Crystal, Symmetry, Theory, Remark, Energy of mixing from Y3Sc3RhSi2 and Y3Sc3RhPb2 in the P-62m structure [meV/atom]
Y3Sc3RhPbSi, P-6, r2SCAN+rVV10, doubtful: it includes the strain energy of another functional's geometry, 5.489